{"formula": "TaTiW₂Mo₂ intermetallic", "sg": "I4/mmm, no. 139", "xc": "EAM (force field)", "compression modulus [GPa]": 233}
{"formula": "InAgCu6Ni4Sn4", "sg": "C2/m", "xc": "PET-OMat-S (machine-learned potential)", "compression modulus [GPa]": 97}
{"formula": "ordered Zr₀.₃₇₅Ti₀.₆₂₅N", "sg": "R3̄m, no. 166", "xc": "PET-OMAD-S (machine-learned potential)", "compression modulus [GPa]": 249}
{"formula": "ZrIr₂Ni intermetallic", "sg": "P4/mmm, no. 123", "xc": "HSE06", "compression modulus [GPa]": 258}
{"formula": "Co₅Pt₃Pd₂ intermetallic", "sg": "P4/mmm, no. 123", "xc": "PBEsol", "compression modulus [GPa]": 236}
{"formula": "Sr3Au4Al2", "sg": "C2/m", "xc": "PBEsol", "compression modulus [GPa]": 56}
{"formula": "strontium iridium copper silicide Sr₂Ir₂CuSi₃", "sg": "Amm2, no. 38", "xc": "PET-OMat-S (machine-learned potential)", "compression modulus [GPa]": 99}
{"formula": "MgRh2Si", "sg": "Cmcm", "xc": "PET-OMat-S (machine-learned potential)", "compression modulus [GPa]": 135}